half-Heusler CuMgBi: theory against experiment

Lattice constant a. Calculations give 6.336 Å with PBEsol. Experiment gives 6.26 Å, 6.256 Å (cubic fluorite-like) and 6.269 Å (cubic).